Relaxed structures from a DFT study of the reaction O-H* + PCl3 → O-PCl2* + HCl (first ligand exchange) on hydroxylated α-Al2O3(0001), with 15.3 bridging OH per nm²

They can include metastable forms, forms that only their symmetry keeps from distorting, and reference structures, such as a clean host or a free molecule. Many lattices were held, and may come from another functional. Learned potentials proposed many of the starting structures, and made any amorphous part.

A slab (49 Al, 3 Cl, 21 H, 84 O and 1 P atoms), relaxed in r2SCAN+rVV10 with the first 35 atoms held:
158
Lattice="12.5758 0 0 -6.2879 10.891 0 0 0 25" pbc="T T F"
Al 0.001 0 6
Al 8.085 1.556 6
Al 3.594 3.112 6
Al -0.897 4.668 6
Al 7.187 6.224 6
Al 2.696 7.78 6
Al -1.796 9.335 6
O 11.002 0.59 6.137
O 1.299 1.069 6.137
O 3.871 1.453 6.137
O 6.511 2.146 6.137
O 9.383 2.625 6.137
O -0.621 3.009 6.137
O 2.019 3.702 6.137
O 4.892 4.181 6.137
O 7.464 4.565 6.137
O -2.472 5.258 6.137
O 0.401 5.737 6.137
O 2.972 6.121 6.137
O 5.612 6.814 6.137
O -4.091 7.293 6.137
O -1.519 7.677 6.137
O 1.121 8.369 6.137
O 3.994 8.848 6.137
O 6.565 9.233 6.137
O -3.37 9.925 6.137
O -0.498 10.404 6.137
O 2.074 10.789 6.137
Al 5.391 1.038 7.002
Al 0.899 2.594 7.002
Al 8.984 4.149 7.002
Al 4.492 5.705 7.002
Al 0.001 7.261 7.002
Al -4.491 8.817 7.002
Al 3.594 10.373 7.002
Al 2.696 0.519 7.279
Al 10.78 2.075 7.279
Al 6.289 3.631 7.278
Al 1.797 5.187 7.278
Al -2.694 6.743 7.278
Al 5.39 8.298 7.279
Al 0.899 9.854 7.278
O 4.276 0.068 8.278
O 6.787 0.559 8.274
O 9.599 0.932 8.276
O -0.215 1.623 8.277
O 2.296 2.117 8.278
O 5.107 2.488 8.277
O 7.87 3.178 8.276
O 10.381 3.671 8.274
O 0.617 4.043 8.277
O 3.377 4.733 8.28
O 5.888 5.225 8.276
O 8.7 5.6 8.274
O -1.114 6.29 8.276
O 1.398 6.782 8.275
O 4.207 7.154 8.277
O 6.971 7.846 8.277
O -3.094 8.339 8.275
O -0.283 8.711 8.275
O 2.48 9.401 8.277
O 4.991 9.894 8.275
O -4.774 10.267 8.276
Al 0.001 -0.001 9.148
Al 8.087 1.554 9.148
Al 3.595 3.11 9.149
Al -0.897 4.667 9.146
Al 7.187 6.222 9.147
Al 2.695 7.779 9.149
Al -1.796 9.334 9.148
Al 5.389 1.038 9.605
Al 0.896 2.595 9.608
Al 8.981 4.15 9.605
Al 4.488 5.707 9.607
Al -0.002 7.263 9.605
Al -4.494 8.817 9.606
Al 3.591 10.372 9.607
O 8.36 0.122 10.457
O 11.188 0.477 10.461
O 1.113 0.964 10.46
O 3.869 1.678 10.458
O 6.698 2.034 10.459
O 9.197 2.519 10.459
O -0.624 3.233 10.456
O 2.204 3.591 10.474
O 4.701 4.075 10.466
O 7.462 4.789 10.453
O -2.287 5.146 10.458
O 0.211 5.631 10.456
O 2.968 6.34 10.463
O 5.798 6.703 10.458
O 8.298 7.187 10.46
O -1.522 7.901 10.457
O 1.306 8.259 10.459
O 3.806 8.739 10.46
O 6.563 9.457 10.457
O -3.185 9.814 10.46
O -0.685 10.299 10.46
Al 2.696 0.517 11.377
Al 10.781 2.072 11.382
Al 6.294 3.631 11.377
Al 1.789 5.188 11.385
Al -2.692 6.74 11.381
Al 5.391 8.295 11.383
Al 0.9 9.853 11.381
Al 12.554 0.019 11.716
Al 8.064 1.576 11.715
Al 3.576 3.13 11.718
Al -0.922 4.685 11.71
Al 7.168 6.244 11.714
Al 2.673 7.799 11.717
Al -1.819 9.354 11.715
O 6.939 0.444 12.603
H 4.829 0.595 12.634
O 9.605 1.099 12.559
O -0.424 1.54 12.621
O 2.455 1.997 12.61
O 5.121 2.65 12.553
O 7.657 3.095 12.621
O -2.046 3.553 12.599
O 0.618 4.216 12.563
O 3.181 4.658 12.643
O 6.034 5.111 12.58
H 3.93 5.285 12.633
O 8.709 5.764 12.554
O -1.32 6.207 12.619
O 1.537 6.67 12.586
H -0.566 6.824 12.636
O 4.214 7.318 12.557
O 6.761 7.761 12.622
O -2.944 8.221 12.599
H 7.514 8.378 12.65
O -0.278 8.882 12.561
O 2.271 9.321 12.62
O 5.139 9.776 12.598
H 3.027 9.935 12.645
O -4.766 10.436 12.558
O -2.219 10.877 12.62
H 0.326 2.159 12.651
H 8.407 3.715 12.653
H 7.337 0.157 13.429
H 2.871 1.684 13.419
H -1.653 3.272 13.43
H 6.368 4.851 13.442
H -2.557 7.939 13.433
H 5.513 9.495 13.437
H 9.773 1.348 13.468
H 5.357 2.835 13.462
H 0.735 4.519 13.466
H 8.888 5.997 13.465
H 1.854 6.423 13.459
H 4.385 7.538 13.473
H -0.114 9.143 13.467
H -4.602 10.69 13.466
P 3.217 3.917 15.409
Cl 4.706 5.329 15.603
Cl 1.556 5.145 15.653
Cl 3.282 3.112 17.321

A slab (49 Al, 3 Cl, 21 H, 84 O and 1 P atoms), relaxed in r2SCAN+rVV10 with the first 35 atoms held:
158
Lattice="12.5758 0 0 -6.2879 10.891 0 0 0 25" pbc="T T F"
Al 0.001 0 6
Al 8.085 1.556 6
Al 3.594 3.112 6
Al -0.897 4.668 6
Al 7.187 6.224 6
Al 2.696 7.78 6
Al -1.796 9.335 6
O 11.002 0.59 6.137
O 1.299 1.069 6.137
O 3.871 1.453 6.137
O 6.511 2.146 6.137
O 9.383 2.625 6.137
O -0.621 3.009 6.137
O 2.019 3.702 6.137
O 4.892 4.181 6.137
O 7.464 4.565 6.137
O -2.472 5.258 6.137
O 0.401 5.737 6.137
O 2.972 6.121 6.137
O 5.612 6.814 6.137
O -4.091 7.293 6.137
O -1.519 7.677 6.137
O 1.121 8.369 6.137
O 3.994 8.848 6.137
O 6.565 9.233 6.137
O -3.37 9.925 6.137
O -0.498 10.404 6.137
O 2.074 10.789 6.137
Al 5.391 1.038 7.002
Al 0.899 2.594 7.002
Al 8.984 4.149 7.002
Al 4.492 5.705 7.002
Al 0.001 7.261 7.002
Al -4.491 8.817 7.002
Al 3.594 10.373 7.002
Al 2.697 0.517 7.28
Al 10.78 2.074 7.28
Al 6.29 3.627 7.276
Al 1.795 5.188 7.279
Al -2.692 6.745 7.276
Al 5.389 8.302 7.278
Al 0.898 9.854 7.278
O 4.277 0.069 8.277
O 6.79 0.558 8.268
O 9.602 0.931 8.277
O -0.213 1.625 8.278
O 2.295 2.126 8.291
O 5.11 2.495 8.28
O 7.868 3.18 8.286
O 10.379 3.668 8.273
O 0.621 4.041 8.286
O 3.379 4.729 8.289
O 5.885 5.223 8.282
O 8.693 5.596 8.276
O -1.119 6.289 8.264
O 1.403 6.778 8.273
O 4.205 7.149 8.284
O 6.968 7.847 8.275
O -3.096 8.342 8.266
O -0.281 8.71 8.271
O 2.485 9.403 8.274
O 4.994 9.894 8.275
O -4.773 10.271 8.272
Al 0.004 0.005 9.149
Al -0.905 4.672 9.139
Al 7.186 6.227 9.127
Al 2.686 7.785 9.149
Al 8.092 1.541 9.155
Al 3.602 3.107 9.153
Al -1.792 9.331 9.157
Al 5.39 1.016 9.604
Al 0.899 2.599 9.621
Al 8.977 4.143 9.608
Al 4.483 5.71 9.602
Al -0.008 7.278 9.613
Al -4.477 8.829 9.598
Al 3.593 10.369 9.613
O 3.867 1.688 10.445
O 6.705 2.019 10.437
O 0.182 5.628 10.422
O 8.32 7.189 10.441
O -1.537 7.897 10.432
O 1.331 8.249 10.444
O 6.578 9.466 10.445
O 8.368 0.119 10.463
O 11.193 0.473 10.464
O 1.12 0.966 10.461
O 9.193 2.516 10.467
O -0.624 3.227 10.463
O 2.212 3.626 10.534
O 4.694 4.096 10.503
O 7.438 4.8 10.477
O -2.302 5.139 10.453
O 2.976 6.308 10.486
O 5.807 6.707 10.463
O 3.826 8.725 10.453
O -3.178 9.811 10.455
O -0.675 10.289 10.452
Al 6.295 3.579 11.314
Al 1.699 5.229 11.346
Al 2.71 0.498 11.387
Al 10.779 2.055 11.399
Al -2.666 6.743 11.397
Al 5.42 8.331 11.364
Al 0.917 9.843 11.417
Al -0.005 0.027 11.723
Al 8.069 1.583 11.74
Al 3.584 3.092 11.735
Al -0.954 4.652 11.705
Al 7.232 6.305 11.666
Al 2.71 7.775 11.717
Al -1.788 9.336 11.731
O 5.161 2.684 12.506
O -1.374 6.144 12.55
O 4.303 7.273 12.534
O -0.248 8.943 12.529
O 6.938 0.466 12.591
O 9.602 1.096 12.569
O -0.42 1.534 12.626
O 2.443 1.97 12.583
O 7.622 3.16 12.583
O 10.508 3.52 12.589
H 8.378 3.773 12.624
O 0.598 4.265 12.589
O 5.924 5.287 12.635
O 8.661 5.751 12.573
H 5.095 5.903 12.607
O 1.707 6.588 12.596
O 6.796 7.792 12.588
O -2.923 8.208 12.607
H 7.538 8.423 12.642
O 2.311 9.291 12.606
O 5.144 9.776 12.586
O -4.76 10.417 12.558
O -2.221 10.868 12.597
H 4.852 0.547 12.651
H 0.329 2.151 12.68
H 3.051 9.92 12.654
O 3.296 4.499 12.939
H 1.087 6.806 13.327
H 5.357 2.685 13.445
H -0.982 6.53 13.367
H -0.083 8.563 13.411
H 5.49 9.507 13.441
H 7.171 0.139 13.464
H 9.788 1.291 13.488
H 2.772 1.727 13.457
H -1.726 3.286 13.457
H 0.611 4.678 13.463
H 8.851 6.018 13.474
H 4.336 7.517 13.467
H -2.58 8.018 13.489
H -4.569 10.643 13.47
H 6.086 5.082 13.569
P 2.874 4.629 14.424
Cl -0.086 7.161 14.992
Cl 3.689 2.843 15.331
Cl 4.379 5.902 15.294

A slab (49 Al, 3 Cl, 21 H, 84 O and 1 P atoms), relaxed in r2SCAN+rVV10 with the first 35 atoms held:
158
Lattice="12.5758 0 0 -6.2879 10.891 0 0 0 25" pbc="T T F"
Al 0.001 0 6
Al 8.085 1.556 6
Al 3.594 3.112 6
Al -0.897 4.668 6
Al 7.187 6.224 6
Al 2.696 7.78 6
Al -1.796 9.335 6
O 11.002 0.59 6.137
O 1.299 1.069 6.137
O 3.871 1.453 6.137
O 6.511 2.146 6.137
O 9.383 2.625 6.137
O -0.621 3.009 6.137
O 2.019 3.702 6.137
O 4.892 4.181 6.137
O 7.464 4.565 6.137
O -2.472 5.258 6.137
O 0.401 5.737 6.137
O 2.972 6.121 6.137
O 5.612 6.814 6.137
O -4.091 7.293 6.137
O -1.519 7.677 6.137
O 1.121 8.369 6.137
O 3.994 8.848 6.137
O 6.565 9.233 6.137
O -3.37 9.925 6.137
O -0.498 10.404 6.137
O 2.074 10.789 6.137
Al 5.391 1.038 7.002
Al 0.899 2.594 7.002
Al 8.984 4.149 7.002
Al 4.492 5.705 7.002
Al 0.001 7.261 7.002
Al -4.491 8.817 7.002
Al 3.594 10.373 7.002
Al 2.695 0.519 7.283
Al 10.781 2.073 7.281
Al 6.289 3.627 7.278
Al 1.797 5.185 7.278
Al -2.694 6.744 7.275
Al 5.39 8.302 7.277
Al 0.9 9.856 7.275
O 4.277 0.07 8.278
O 6.789 0.557 8.269
O 9.601 0.931 8.274
O -0.215 1.626 8.278
O 2.294 2.128 8.296
O 5.11 2.496 8.286
O 7.869 3.178 8.285
O 10.378 3.669 8.275
O 0.622 4.046 8.291
O 3.382 4.725 8.287
O 5.886 5.219 8.285
O 8.694 5.595 8.277
O -1.121 6.29 8.267
O 1.399 6.779 8.268
O 4.209 7.149 8.275
O 6.97 7.846 8.274
O -3.093 8.34 8.269
O -0.285 8.711 8.271
O 2.482 9.401 8.272
O 4.993 9.894 8.276
O -4.774 10.268 8.273
Al -0.909 4.668 9.141
Al 7.185 6.227 9.133
Al 2.693 7.781 9.138
Al 0.003 0.004 9.157
Al 8.092 1.542 9.152
Al 3.603 3.107 9.173
Al -1.798 9.336 9.152
Al 5.388 1.024 9.609
Al 0.9 2.592 9.624
Al 8.974 4.142 9.611
Al 4.491 5.706 9.599
Al -0.01 7.284 9.587
Al -4.486 8.826 9.602
Al 3.598 10.366 9.614
O 6.705 2.022 10.442
O 0.17 5.647 10.425
O 2.965 6.304 10.445
O 8.323 7.183 10.438
O -1.518 7.9 10.448
O 1.322 8.24 10.44
O 3.822 8.716 10.446
O 8.368 0.118 10.455
O 11.188 0.473 10.466
O 1.11 0.954 10.451
O 3.869 1.685 10.451
O 9.197 2.517 10.468
O -0.62 3.237 10.466
O 2.224 3.636 10.536
O 4.681 4.102 10.53
O 7.442 4.795 10.48
O -2.3 5.139 10.462
O 5.811 6.704 10.455
O 6.569 9.457 10.452
O -3.177 9.809 10.451
O -0.669 10.286 10.455
Al 6.288 3.588 11.339
Al 1.693 5.231 11.296
Al 2.697 0.496 11.395
Al 10.783 2.063 11.402
Al -2.668 6.744 11.387
Al 5.412 8.31 11.387
Al 0.929 9.836 11.39
Al 12.558 0.01 11.736
Al 8.065 1.582 11.732
Al -0.942 4.669 11.718
Al 7.237 6.291 11.677
Al 2.715 7.758 11.698
Al -1.792 9.351 11.721
Al 3.58 3.084 11.786
O 2.401 1.955 12.527
O 5.169 2.647 12.523
O 4.288 7.231 12.517
O -0.247 8.85 12.546
O 6.952 0.431 12.594
O 9.599 1.113 12.571
O -0.425 1.534 12.621
O 7.624 3.149 12.587
O -2.049 3.55 12.608
H 8.383 3.757 12.641
O 0.632 4.252 12.556
O 5.925 5.273 12.605
O 8.705 5.757 12.564
H 5.099 5.904 12.556
O -1.313 6.2 12.608
O 1.644 6.584 12.56
H -0.575 6.834 12.639
O 6.798 7.779 12.586
O -2.931 8.214 12.58
H 7.522 8.429 12.646
O 2.298 9.275 12.585
O 5.119 9.761 12.581
O -4.77 10.409 12.566
O -2.22 10.854 12.601
H 4.804 0.59 12.689
H 0.345 2.129 12.666
H 3.054 9.882 12.66
O 3.318 4.363 13.195
H 0.712 4.649 13.428
H 7.28 0.177 13.461
H 9.784 1.291 13.493
H 2.62 1.776 13.463
H 5.369 2.713 13.462
H -1.693 3.285 13.461
H 8.851 6 13.48
H 1.935 6.562 13.502
H 4.171 7.374 13.491
H -2.613 7.98 13.457
H -0.045 9.02 13.467
H 5.38 9.483 13.465
H -4.577 10.654 13.474
H 5.998 5.019 13.56
P 3.218 4.35 14.743
Cl 3.057 7.052 15.182
Cl 3.307 2.084 15.32
Cl 5.315 4.512 15.389

A slab (49 Al, 3 Cl, 21 H, 84 O and 1 P atoms), relaxed in r2SCAN+rVV10 with the first 35 atoms held:
158
Lattice="12.5758 0 0 -6.2879 10.891 0 0 0 25" pbc="T T F"
Al 0.001 0 6
Al 8.085 1.556 6
Al 3.594 3.112 6
Al -0.897 4.668 6
Al 7.187 6.224 6
Al 2.696 7.78 6
Al -1.796 9.335 6
O 11.002 0.59 6.137
O 1.299 1.069 6.137
O 3.871 1.453 6.137
O 6.511 2.146 6.137
O 9.383 2.625 6.137
O -0.621 3.009 6.137
O 2.019 3.702 6.137
O 4.892 4.181 6.137
O 7.464 4.565 6.137
O -2.472 5.258 6.137
O 0.401 5.737 6.137
O 2.972 6.121 6.137
O 5.612 6.814 6.137
O -4.091 7.293 6.137
O -1.519 7.677 6.137
O 1.121 8.369 6.137
O 3.994 8.848 6.137
O 6.565 9.233 6.137
O -3.37 9.925 6.137
O -0.498 10.404 6.137
O 2.074 10.789 6.137
Al 5.391 1.038 7.002
Al 0.899 2.594 7.002
Al 8.984 4.149 7.002
Al 4.492 5.705 7.002
Al 0.001 7.261 7.002
Al -4.491 8.817 7.002
Al 3.594 10.373 7.002
Al 2.696 0.519 7.281
Al 10.779 2.073 7.28
Al 6.291 3.629 7.279
Al 1.797 5.185 7.278
Al -2.695 6.742 7.276
Al 5.391 8.3 7.279
Al 0.899 9.857 7.277
O 4.279 0.069 8.278
O 6.789 0.558 8.274
O 9.598 0.931 8.274
O -0.212 1.624 8.274
O 2.296 2.124 8.289
O 5.109 2.492 8.282
O 7.868 3.177 8.278
O 10.377 3.669 8.27
O 0.621 4.045 8.286
O 3.377 4.731 8.288
O 5.884 5.222 8.281
O 8.696 5.597 8.271
O -1.116 6.29 8.27
O 1.402 6.778 8.278
O 4.202 7.148 8.281
O 6.97 7.845 8.273
O -3.091 8.34 8.271
O -0.281 8.71 8.274
O 2.482 9.401 8.275
O 4.991 9.892 8.275
O -4.771 10.27 8.272
Al -0.909 4.663 9.142
Al 7.187 6.224 9.143
Al 2.693 7.785 9.142
Al -1.795 9.337 9.149
Al 0.004 0.004 9.15
Al 8.088 1.551 9.155
Al 3.602 3.108 9.156
Al 5.396 1.034 9.612
Al 0.895 2.595 9.618
Al 8.971 4.144 9.607
Al 4.492 5.698 9.608
Al -0.009 7.272 9.594
Al -4.485 8.82 9.6
Al 3.597 10.371 9.61
O -0.634 3.234 10.447
O 0.183 5.634 10.435
O 8.307 7.182 10.439
O 1.32 8.245 10.447
O 6.574 9.468 10.438
O 8.365 0.114 10.456
O 11.192 0.479 10.451
O 1.114 0.966 10.462
O 3.864 1.673 10.454
O 6.7 2.033 10.46
O 9.196 2.515 10.46
O 2.222 3.613 10.515
O 4.685 4.081 10.502
O 7.453 4.791 10.457
O -2.3 5.144 10.455
O 2.974 6.303 10.499
O 5.792 6.708 10.455
O -1.518 7.901 10.453
O 3.817 8.717 10.455
O -3.177 9.811 10.453
O -0.672 10.292 10.461
Al 1.712 5.2 11.327
Al 2.695 0.496 11.394
Al 10.779 2.067 11.385
Al 6.294 3.633 11.4
Al -2.695 6.746 11.381
Al 5.433 8.325 11.367
Al 0.922 9.839 11.388
Al 12.55 0.016 11.728
Al 8.064 1.577 11.728
Al 3.601 3.079 11.731
Al -0.955 4.682 11.715
Al 7.192 6.25 11.701
Al 2.709 7.779 11.707
Al -1.801 9.352 11.715
O 5.145 2.627 12.542
O 0.612 4.241 12.509
O 1.591 6.63 12.542
O 5.118 9.769 12.547
O -4.77 10.424 12.55
O 6.959 0.421 12.607
O 9.608 1.099 12.554
O -0.427 1.541 12.615
O 2.435 1.978 12.577
H 0.344 2.133 12.63
O 7.653 3.109 12.615
O 10.521 3.551 12.601
O 6.001 5.168 12.563
O 8.712 5.766 12.555
O -1.328 6.215 12.604
H 4.614 6.397 12.593
H -0.6 6.859 12.609
O 4.267 7.318 12.618
O 6.784 7.77 12.567
O -2.944 8.228 12.584
H 7.519 8.402 12.643
O -0.26 8.858 12.563
O 2.296 9.281 12.607
O -2.214 10.864 12.614
H 4.816 0.601 12.655
H 8.405 3.724 12.663
H 3.05 9.896 12.661
O 3.246 4.494 12.94
H -2.611 7.969 13.447
H 7.334 0.164 13.454
H 9.805 1.271 13.475
H 2.68 1.747 13.477
H 5.322 2.811 13.47
H -1.711 3.281 13.456
H 0.754 4.186 13.459
H 6.219 4.947 13.475
H 8.857 6.01 13.47
H 1.547 6.585 13.498
H -0.109 9.141 13.467
H 5.273 9.515 13.47
H -4.606 10.583 13.48
H 4.432 7.717 13.877
P 3.162 4.899 14.431
Cl 4.637 8.198 15.238
Cl 1.793 3.475 15.317
Cl 4.895 4.065 15.346

A slab (49 Al, 3 Cl, 21 H, 84 O and 1 P atoms), relaxed in r2SCAN+rVV10 with the first 35 atoms held:
158
Lattice="12.5758 0 0 -6.2879 10.891 0 0 0 25" pbc="T T F"
Al 0.001 0 6
Al 8.085 1.556 6
Al 3.594 3.112 6
Al -0.897 4.668 6
Al 7.187 6.224 6
Al 2.696 7.78 6
Al -1.796 9.335 6
O 11.002 0.59 6.137
O 1.299 1.069 6.137
O 3.871 1.453 6.137
O 6.511 2.146 6.137
O 9.383 2.625 6.137
O -0.621 3.009 6.137
O 2.019 3.702 6.137
O 4.892 4.181 6.137
O 7.464 4.565 6.137
O -2.472 5.258 6.137
O 0.401 5.737 6.137
O 2.972 6.121 6.137
O 5.612 6.814 6.137
O -4.091 7.293 6.137
O -1.519 7.677 6.137
O 1.121 8.369 6.137
O 3.994 8.848 6.137
O 6.565 9.233 6.137
O -3.37 9.925 6.137
O -0.498 10.404 6.137
O 2.074 10.789 6.137
Al 5.391 1.038 7.002
Al 0.899 2.594 7.002
Al 8.984 4.149 7.002
Al 4.492 5.705 7.002
Al 0.001 7.261 7.002
Al -4.491 8.817 7.002
Al 3.594 10.373 7.002
Al 2.696 0.518 7.281
Al 10.779 2.073 7.28
Al 6.29 3.629 7.279
Al 1.797 5.185 7.278
Al -2.695 6.742 7.276
Al 5.391 8.3 7.279
Al 0.899 9.857 7.277
O 4.279 0.069 8.277
O 6.788 0.559 8.274
O 9.598 0.93 8.274
O -0.213 1.625 8.275
O 2.296 2.124 8.289
O 5.109 2.492 8.282
O 7.868 3.177 8.278
O 10.377 3.669 8.27
O 0.621 4.045 8.286
O 3.377 4.73 8.288
O 5.883 5.222 8.281
O 8.696 5.597 8.271
O -1.116 6.29 8.27
O 1.402 6.777 8.278
O 4.202 7.148 8.281
O 6.969 7.845 8.273
O -3.091 8.34 8.271
O -0.281 8.71 8.274
O 2.481 9.401 8.275
O 4.991 9.892 8.275
O -4.772 10.27 8.271
Al -0.909 4.663 9.141
Al 7.187 6.223 9.143
Al 2.693 7.784 9.141
Al -1.795 9.338 9.15
Al 0.004 0.004 9.151
Al 8.088 1.55 9.155
Al 3.602 3.108 9.156
Al 5.396 1.034 9.612
Al 0.895 2.595 9.619
Al 8.971 4.144 9.608
Al 4.491 5.698 9.608
Al -0.009 7.272 9.594
Al -4.485 8.82 9.6
Al 3.596 10.371 9.611
O -0.634 3.234 10.448
O 0.183 5.635 10.436
O 8.306 7.182 10.439
O 1.32 8.244 10.448
O 6.573 9.467 10.438
O 8.364 0.114 10.456
O 11.191 0.479 10.451
O 1.114 0.965 10.462
O 3.864 1.673 10.454
O 6.7 2.034 10.46
O 9.195 2.515 10.46
O 2.22 3.614 10.517
O 4.683 4.081 10.503
O 7.453 4.791 10.457
O -2.299 5.144 10.454
O 2.974 6.302 10.499
O 5.792 6.708 10.455
O -1.519 7.901 10.452
O 3.816 8.716 10.455
O -3.178 9.811 10.454
O -0.672 10.292 10.46
Al 1.711 5.2 11.329
Al 2.694 0.496 11.395
Al 10.778 2.066 11.387
Al 6.293 3.633 11.401
Al -2.694 6.746 11.381
Al 5.432 8.325 11.366
Al 0.921 9.84 11.389
Al 12.549 0.016 11.729
Al 8.062 1.578 11.728
Al 3.599 3.078 11.732
Al -0.956 4.681 11.713
Al 7.193 6.25 11.702
Al 2.706 7.778 11.705
Al -1.802 9.351 11.715
O 5.144 2.628 12.542
O 0.609 4.237 12.513
O 1.586 6.632 12.548
O 5.117 9.768 12.547
O 6.955 0.423 12.603
O 9.607 1.099 12.553
O -0.428 1.541 12.616
O 2.435 1.976 12.575
H 0.339 2.138 12.633
O 7.652 3.109 12.615
O 10.518 3.551 12.599
O 6 5.168 12.563
O 8.713 5.765 12.552
O -1.328 6.212 12.605
H 4.611 6.396 12.595
H -0.595 6.851 12.616
O 4.263 7.317 12.62
O 6.783 7.77 12.566
O -2.943 8.227 12.583
H 7.517 8.402 12.644
O -0.261 8.859 12.56
O 2.295 9.28 12.606
O -4.771 10.422 12.551
O -2.215 10.863 12.614
H 4.815 0.601 12.653
H 8.405 3.723 12.664
H 3.049 9.895 12.661
O 3.243 4.493 12.943
H -2.612 7.967 13.447
H 7.32 0.171 13.456
H 9.804 1.262 13.476
H 2.671 1.749 13.478
H 5.322 2.809 13.47
H -1.714 3.28 13.455
H 0.733 4.234 13.466
H 6.215 4.947 13.476
H 8.866 6 13.469
H 1.615 6.573 13.505
H -0.109 9.134 13.467
H 5.275 9.515 13.469
H -4.611 10.58 13.482
H 4.431 7.711 13.871
P 3.157 4.886 14.437
Cl 4.638 8.187 15.238
Cl 1.808 3.449 15.32
Cl 4.898 4.069 15.346

A slab (49 Al, 3 Cl, 21 H, 84 O and 1 P atoms), relaxed in r2SCAN+rVV10 with the first 35 atoms held:
158
Lattice="12.5758 0 0 -6.2879 10.891 0 0 0 25" pbc="T T F"
Al 0.001 0 6
Al 8.085 1.556 6
Al 3.594 3.112 6
Al -0.897 4.668 6
Al 7.187 6.224 6
Al 2.696 7.78 6
Al -1.796 9.335 6
O 11.002 0.59 6.137
O 1.299 1.069 6.137
O 3.871 1.453 6.137
O 6.511 2.146 6.137
O 9.383 2.625 6.137
O -0.621 3.009 6.137
O 2.019 3.702 6.137
O 4.892 4.181 6.137
O 7.464 4.565 6.137
O -2.472 5.258 6.137
O 0.401 5.737 6.137
O 2.972 6.121 6.137
O 5.612 6.814 6.137
O -4.091 7.293 6.137
O -1.519 7.677 6.137
O 1.121 8.369 6.137
O 3.994 8.848 6.137
O 6.565 9.233 6.137
O -3.37 9.925 6.137
O -0.498 10.404 6.137
O 2.074 10.789 6.137
Al 5.391 1.038 7.002
Al 0.899 2.594 7.002
Al 8.984 4.149 7.002
Al 4.492 5.705 7.002
Al 0.001 7.261 7.002
Al -4.491 8.817 7.002
Al 3.594 10.373 7.002
Al 2.696 0.519 7.279
Al 10.78 2.075 7.278
Al 6.289 3.631 7.278
Al 1.798 5.187 7.278
Al -2.694 6.743 7.278
Al 5.39 8.298 7.279
Al 0.899 9.854 7.278
O 4.276 0.067 8.279
O 6.788 0.559 8.276
O 9.599 0.932 8.277
O -0.215 1.622 8.278
O 2.296 2.116 8.278
O 5.107 2.488 8.277
O 7.87 3.178 8.277
O 10.381 3.671 8.275
O 0.617 4.043 8.277
O 3.377 4.734 8.279
O 5.888 5.226 8.276
O 8.7 5.6 8.276
O -1.114 6.29 8.277
O 1.398 6.782 8.276
O 4.208 7.155 8.278
O 6.971 7.846 8.278
O -3.093 8.339 8.276
O -0.283 8.711 8.276
O 2.48 9.402 8.278
O 4.991 9.894 8.277
O -4.774 10.267 8.277
Al 8.087 1.554 9.149
Al 3.595 3.111 9.149
Al -0.896 4.667 9.147
Al 7.187 6.222 9.148
Al 2.695 7.778 9.15
Al -1.795 9.334 9.149
Al -6.287 10.89 9.149
Al 5.389 1.038 9.606
Al 0.896 2.595 9.608
Al 8.981 4.15 9.605
Al 4.489 5.707 9.607
Al -0.002 7.262 9.605
Al -4.494 8.817 9.607
Al 3.591 10.372 9.607
O 8.36 0.121 10.459
O 11.187 0.477 10.464
O 1.112 0.964 10.462
O 3.869 1.678 10.458
O 6.697 2.033 10.461
O 9.197 2.519 10.461
O -0.624 3.232 10.457
O 2.205 3.591 10.472
O 4.702 4.075 10.465
O 7.463 4.789 10.454
O -2.288 5.145 10.461
O 0.211 5.631 10.456
O 2.969 6.341 10.463
O 5.798 6.702 10.46
O 8.298 7.187 10.461
O -1.521 7.901 10.459
O 1.306 8.258 10.46
O 3.806 8.741 10.462
O 6.564 9.457 10.46
O -3.186 9.813 10.463
O -0.685 10.299 10.462
Al 2.696 0.517 11.379
Al 10.781 2.072 11.383
Al 6.294 3.63 11.378
Al 1.789 5.187 11.386
Al -2.693 6.74 11.382
Al 5.392 8.295 11.384
Al 0.9 9.852 11.383
Al 12.554 0.019 11.718
Al 8.064 1.576 11.716
Al 3.576 3.129 11.716
Al -0.923 4.685 11.711
Al 7.167 6.243 11.714
Al 2.674 7.799 11.718
Al -1.819 9.354 11.717
O 6.939 0.443 12.605
H 4.827 0.598 12.636
O 9.605 1.099 12.562
O -0.423 1.541 12.623
O 2.454 1.998 12.608
H 0.328 2.16 12.647
O 5.12 2.651 12.556
O 7.659 3.096 12.622
O -2.044 3.553 12.603
H 8.41 3.715 12.649
O 0.618 4.214 12.56
O 3.179 4.655 12.643
O 6.036 5.11 12.584
H 3.929 5.281 12.639
O 8.707 5.765 12.559
O -1.321 6.208 12.62
O 1.539 6.67 12.587
H -0.566 6.824 12.635
O 4.214 7.319 12.56
O 6.762 7.761 12.624
O -2.942 8.22 12.604
H 7.516 8.377 12.648
O -0.278 8.881 12.563
O 2.27 9.319 12.623
O 5.142 9.776 12.603
H 3.025 9.934 12.646
O -4.766 10.436 12.562
O -2.22 10.877 12.621
H 7.341 0.155 13.43
H 2.868 1.694 13.42
H -1.642 3.27 13.43
H 6.391 4.84 13.435
H -2.544 7.932 13.43
H 5.533 9.488 13.433
H 9.772 1.362 13.468
H 5.341 2.861 13.464
H 0.739 4.51 13.465
H 8.875 6.017 13.468
H 1.861 6.419 13.457
H 4.382 7.554 13.473
H -0.115 9.148 13.469
H -4.6 10.696 13.468
P 3.173 3.859 15.409
Cl 1.512 5.088 15.646
Cl 4.67 5.261 15.602
Cl 3.227 3.047 17.316
